DFT results

Compound, Case, Theory, Remark, Electron barrier [eV], Hole barrier [eV]
P-doped TiSi(111)/Si(001) interface (P on Si site), impurity sheet density 1.12×10¹⁴ cm⁻², r2SCAN, an idealized interface; this method failed its lab check, 0.37, 0.41
WB2 (0001) contact on CaSnF6 (01-12), -, r²SCAN+rVV10 with HSE06 band edges, this method failed a lab check: a barrier's change between two metals on one substrate, 0.74, 7.23